Compound & Space group & System & Functional & Remark & Result \\
\hline
LaFe4Sb12 & Im-3 & - & PW91 & - & largest spin moment on one atom 0.231 μB \\
trigonal ordered PdTeSe$_{0.5}$S$_{0.5}$ & P3m1, no. 156 & neutral selenium on the palladium site (next to 6 Te), 36-site supercell & r2SCAN+D3(BJ) & - & density of states within about 0.4 eV of the Fermi level 0.429 states/eV per atom \\
GeBiSbTe4 & R3m & - & DFT (r2SCAN) & doubtful: it includes the strain energy of another functional's geometry & formation energy -0.13 eV per atom \\
orthorhombic PtNiSi$_2$ (010) & Pmc2$_1$, no. 26 & 17.6 Å thick film & DFT (LDA) & - & density of states within about 0.2 eV of the Fermi level 0.442 states/eV per atom \\